According to vdW-DF2, CH3F adsorbed on bare Ir(111) (coverage 0.98 per nm², intact) (remark: the same calculation in r2SCAN+rVV10 missed its lab check) has an adsorbate binding energy Eb (more negative = stronger binding) of -0.23 eV. At the ωB97M-V//ωB97X-D3(BJ) level, the gas-phase ion-pair formation e⁻ + GeMe3(StBu) → GeMe2(StBu)⁺ + CH3⁻ + e⁻ (remark: not checked against measurements) shows an Eth (thermochemical, 0 K) of 9.24 eV. At the DFT (r2SCAN) level, a platinum dopant on a silicon site in zinc-blende SiGe (ordered compound, not a random alloy, M_tot(q = 0) = 2 μB, M_tot(q = -1) = 1 μB) (remark: the same atoms are lower as another defect; the spin is unsure; a lower electronic state was found; such values missed their lab check) shows a full width at half maximum of the emission band at 0 K for hole capture at charge -1 of 0.09 eV. According to r2SCAN+rVV10, the etch step *MoOF2 + *F → MoOF3(g) (the Mo is an adatom, and takes F from the terrace) on Mo(110) whose terrace holds 3.6 F atoms per nm² (surface unit cell of 1.12 nm²) (remark: not checked against measurements) has an energy barrier of 0.47 eV. At the r2SCAN+rVV10 level, NaCl-type GaN with Sb substituting 8.33% of the cations (relaxed lattice parameters and positions (zero stress), one Ga₄₄Sb₄N₄₈ SQS, no configurational averaging) shows an effective coordination number of Ga of 5.8, a mean interatomic distance from Ga to its bonded neighbors of 2.121 Å, an effective coordination number of Sb of 5.7, a mean interatomic distance from Sb to its bonded neighbors of 2.266 Å, an effective coordination number of N of 5.7 and a mean interatomic distance from N to its bonded neighbors of 2.130 Å. At the PBEsol ΔSCF on r2SCAN geometries level, a defect pair of a fluorine dopant on an oxygen site and a nitrogen dopant on an oxygen site in IGZO (space group No. 10) (Ga and Zn ordered in rows, charge 0, on the O site with 2 Ga at 1.88 to 2.15 Å and 2 Zn at 1.97 Å and the O site with 2 Ga at 1.89 to 1.90 Å and 2 Zn at 1.99 to 2.34 Å, atom: N with 2 Ga at 1.86 to 1.90 Å and 2 Zn at 1.96 to 2.02 Å, part of the defect) (remark: such values missed their lab check) shows a N 1s XPS chemical shift vs. N on the O site (q = -1) of 0.70 eV. According to PW6B95-D3(BJ)//ωB97X-D3(BJ), the MoO₂F₂···CH₃OH reactant complex on the gas-phase addition pathway to MoO(CH₃O)(OH)F₂ (multiplicity: singlet) (remark: not checked against measurements) has a ΔH(298 K) relative to separated reactants of -56.6 kJ/mol. At the r2SCAN+rVV10//rev-vdW-DF2 level, the MoO₂(NH₂)(ad) → MoO(NH)(OH)(ad) step on the Mo/N termination of β-Mo₂N(001) (remark: this method puts whole depositions too far uphill) shows a reaction energy with each species adsorbed separately of 0.71 eV. According to r2SCAN+rVV10, NaCl-type GaN with Er substituting 50% of the cations (relaxed lattice parameters and positions (zero stress), one Ga₂₄Er₂₄N₄₈ SQS, no configurational averaging) has a mean net Bader charge of Ga of 1.58 e, a mean net Bader charge of Er of 1.95 e and a mean net Bader charge of N of -1.76 e. At the DFT (r2SCAN) level, an O atom (bonded to 2 In and 1 Ga; 2.68 Å from the defect) at interstitial H (charge -1; as a hydroxyl; nearest metals Ga at 2.4 Å, Ga at 2.5 Å, In at 2.7 Å, In at 2.7 Å and Ga at 2.7 Å) in amorphous indium-gallium oxide (1:1 In:Ga) (remark: such values missed their lab check; a learned potential made the glass; metals trap two of the electrons, and in HSE06 such forms are almost never as stable as charge +1; includes a lasting rearrangement of the glass) shows an oxygen-17 quadrupolar coupling C_Q of 4.46 MHz and a quadrupolar asymmetry parameter ηQ of 0.32. According to RPBE on r2SCAN geometries, an aluminum dopant on a tantalum site in tantalum diboride (space group No. 191) (remark: not checked against measurements) has a dissolution energy of Al with elemental bulk Al and Ta as reference states of 1.99 eV. According to HSE06 on r2SCAN geometries, an In atom (neighbours O at 2.13, 2.15, 2.15, 2.22, 2.24 and 2.26 Å; nearest metal Zn at 2.97 Å; 4.42 Å from the defect) at interstitial H (charge 0; as H on metal; nearest metals Zn at 1.7 Å, In at 2.3 Å, In at 2.5 Å, In at 3.1 Å and Zn at 3.2 Å) in amorphous 5:1:6 indium-gallium-zinc oxide (remark: a learned potential made the glass; the structure isn't a minimum in HSE06; this form is never the stable one in HSE06) has a site-projected s spin magnetisation (PAW sphere) of -0.001 electrons, a spin-up minus spin-down p occupancy of the atom's PAW sphere of 0.000 electrons and a d-orbital spin population in the atom's PAW sphere of 0.001 electrons. According to one-shot HSE06 on r2SCAN+rVV10 orbitals and geometries, an unsupported (001) nanosheet comprising 2 cationic layers of m-HfO₂ (P21/c) (in-plane lattice constants optimized, areas taken before relaxation, unpassivated) (remark: not checked against measurements; the film left that phase as it relaxed, and what it became depends on the search; the k-mesh can miss a band edge) has a two-surface average ionization energy (IE) of 9.54 eV, an electron affinity averaged over both surfaces of 2.63 eV and a calculated energy gap (counting any surface states) of 6.90 eV. At the r2SCAN+rVV10//rev-vdW-DF2 level, Ni(CO)₄ adsorbed on the (111) face of NiSi terminated by both nickel and silicon and already bearing 2.6 silicon adatoms per square nanometer (1.16 nm² surface supercell) (remark: the same calculation in rev-vdW-DF2 missed its lab check on clean surfaces; an adsorbed state may be short-lived; it binds differently on the clean surface) shows an adsorption energy difference from the bare surface (positive if weaker) of 1.02 eV. At the rev-vdW-DF2 level, substitutional tungsten on the sulfur sublattice of a suspended 2H-WS₂ monolayer at 2% compressive biaxial strain (remark: the same atoms are lower as another defect; not checked against measurements) shows an E_form (neutral, ref. bcc W and α-S) of 6.60 eV, a formation energy at q = 0 under tungsten-rich conditions of 5.38 eV and a formation energy at q = 0 under sulfur-rich conditions of 9.05 eV. According to HSE06 on r2SCAN+rVV10 geometries, P42/nmc Hf₀.₂₅Zr₀.₇₅O₂ containing 6.25% uncompensated V_O per O site (relaxed lattice parameters and positions (zero stress), one Zr₂₄Hf₈O₆₀ SQS, no configurational averaging) (remark: the same calculation in r2SCAN+rVV10 missed its lab check) has an energy relative to the polar orthorhombic Pca2_1 phase of 27.3 meV per formula unit. At the r2SCAN on HSE06 geometries level, Se on O's site in α-quartz SiO2 (space group P3221) (charge -1, spin 1/2, about C1 symmetry, nucleus: Se with 2 Si at 2.15 to 2.43 Å, part of the defect, 2.43 Å from the atom with the most spin) (remark: this charge is never the stable one) shows a net spin within the atom's Voronoi cell of 0.220 electrons. At the binary-encounter-Bethe (BEB) theory on Hartree-Fock orbitals with an ωB97M-V threshold level, gaseous SnMe(OH)3 (name: trihydroxo(methyl)tin) (remark: not checked against measurements) shows a total electron impact ionisation cross-section at 12 eV of 0.111 Å², a total electron impact ionisation cross-section at 15 eV of 0.714 Å², a total electron impact ionisation cross-section at 20 eV of 2.89 Å², a total electron impact ionisation cross-section at 30 eV of 6.55 Å², a total electron impact ionisation cross-section at 50 eV of 9.91 Å² and a total electron impact ionisation cross-section at 70 eV of 10.9 Å². According to DFT (r2SCAN), an In atom (bonded to 6 O; to 5 O without the defect; 3.71 Å from the defect) at an O vacancy (charge 0; the missing O was bonded to 3 In; nearest metals In at 1.7 Å, In at 1.8 Å, In at 2.8 Å, In at 3.3 Å and In at 3.7 Å) in amorphous In-Zn oxide (In:Zn = 2:1) (remark: such values missed their lab check, which had only other elements; a learned potential made the glass) has a C_Q(¹¹⁵In) of -220 MHz and a quadrupolar asymmetry parameter ηQ of 0.52. At the r2SCAN+rVV10 level, a C atom (in C3H8N; bonded to 3 H and C) of the adsorbed product of the step Hf(NEtMe)4 → Hf(NEtMe)3* + NEtMe* on clean (100) surface of silicon with p(2×2) ordering of buckled dimers (0.85 nm⁻² coverage) (remark: the product may have lower forms) shows an internuclear distance of the carbon-hydrogen bond of 1.09 Å, a d(C–C) of 1.52 Å and a vertical distance above the highest heavy atom of the adsorbate-free surface of 2.6 Å. According to rev-vdW-DF2, the reaction TiCpCl2* → TiCpCl* + Cl* on Al-terminated Al3Ti(110) has a length of the breaking Ti-Cl bond in the transition state of 3.31 Å, an imaginary frequency of the transition state (magnitude, rigid slab) of 88 cm⁻¹, a net Bader charge of the adsorbate at the transition state of -0.90 e and a ZPE correction to the forward barrier of -0.02 eV. According to DFT (r2SCAN), model 2 of the a-SiO₂/a-InGaZnO₄ interface with a nearby O vacancy and added H (d_int = 3.4 Å (in a-InGaZnO₄, from interface #2)) (remark: one site in one model; includes a wider rearrangement of the stack; a lower structure may be missing; the passivant doesn't stay bonded at the defect; not checked against measurements) has a hydrogen binding energy (positive when bound, relative to the free atom) for a charge-conserving reaction at q = +2 of 3.11 eV. At the r2SCAN+rVV10 level, the band of the As-S stretch of S bonded to As and two Ga (mixed with the symmetric Ga-S stretch of S bonded to As and two Ga; one mode per cell) on GaAs(100)-(2×2), ending in As-S pairs (1.3 nm² supercell) (remark: not checked against measurements) shows a surface-normal component of the infrared intensity per cell of 0.9 km/mol. At the HSE06 on r2SCAN geometries level, an O atom (bonded to 3 In at 2.08 to 2.29 Å) in amorphous In₂O₃ (quenched sample no. 2, free of defects) (remark: such values missed their lab check; a learned potential made the glass; the sign means little, as η is near 1) shows an oxygen-17 quadrupolar coupling C_Q of 4.69 MHz.